When gaseous Nb(tBu)F4 (name: (tert-butyl)tetrafluoroniobium) is calculated with ωB97M-V//ωB97X-D3(BJ), the energy of the optimised anion relative to the vertically formed anion is -0.54 eV.